ZrN in Fm-3m, Ni migration by the vacancy mechanism, on N's site, paired with a vacancy of N
functional: PBEsol on r2SCAN geometries
remark: not checked against measurements
solute–vacancy binding enthalpy at 0 K (positive when the pair is bound): 0.06 eV